According to r²SCAN + T-matrix and Boltzmann transport, a P dopant on an O site in corundum-type gallium oxide (defect charge +5, off-center P resembling an interstitial next to a vacancy, scattering by free carriers excluded, mean over crystal directions) (remark: this method missed its lab check on dopants that give free carriers; the defect's scattering is probably a little low) has a threshold defect concentration (10% decrease in lattice thermal conductivity κ_lat, 300 K) of 1.3e+19 cm^-3 and a threshold defect concentration (50% decrease in lattice thermal conductivity κ_lat, 300 K) of 2e+20 cm^-3.